With PBEsol, we obtain for WTaS2Se2 in P-6m2 a DOS within ~0.2 eV of E_F of 0.432 states/eV per atom.
With PET-OMat-S+D3(BJ) (machine-learned potential), we obtain for HfSnSSe₃ in P3m1, #156 (at 3 GPa) a lowest optical phonon frequency at Γ (imaginary shown as negative) of 35.51 1/cm.
With HSE06@PBE, we obtain for Sn₃Ge₃N₈ in Pm, #6 a calculated smallest direct gap of 1.927 eV.
Calculations on Cd₂ZnS₂Se in P3m1, #156 with PBE yield an E_form of -0.6 eV atom⁻¹.
Calculations on LiAlTaP₃ in Ama2, #40 with PET-MAD-S 1.6 (machine-learned potential) yield a polycrystalline shear modulus in the Voigt-Reuss-Hill approximation of 21.31 GPa and a Hill-averaged Young's modulus of 57.10 GPa.
With PBEsol, we obtain for an isolated sheet of TaNbS₂Se₂ a lattice parameter along the a axis of 3.378 angstrom, a unit-cell parameter b of 5.843 angstrom, a ⟨d_NN⟩ of 2.497 angstrom, a z_max − z_min of the atomic positions of 3.399 angstrom, a distance from tantalum to the closest atom in its first coordination shell of 2.450 angstrom and a maximum first-shell bond length around tantalum of 2.584 angstrom.
With PBEsol0, we obtain for In₄Ga₂P₃Sb₃ in Cm, #8 (+1.6% biaxial strain in the (001) plane) (remark: doubtful: the step to a band edge, which was taken from another method's bands, may not hold here) a calculated bandgap energy of 0.0 eV.
With r2SCAN, we obtain for AgAlO2 in P63/mmc an average electron effective mass of 0.52 m_0.
With r2SCAN, we obtain for a sheet of SnBr2 an electron affinity of 4.1 eV.
Calculations on La2YTaO7 in Cmmm with r2SCAN yield an E_form of -3.6 eV atom⁻¹.
With MS2, we obtain for CsCl in Pm3̄m, #221 (-4.5% biaxial strain in the (110) plane) an E_strained − E_unstrained of 21.07 meV atom⁻¹ and a mean in-plane stress σ_∥ (positive = tensile) of -2.197 GPa.
Calculations on InAl₂GaO₆ in Cm, #8 with PBE yield an average electron effective mass of 0.29 m_0.